* CuCoRu2 (110) (space group Pmmm), film 4.2 angstroms in thickness: PW91 (remark: doubtful) density of electronic states g(E) within roughly 0.2 eV on either side of the Fermi level 1.330 states/eV per atom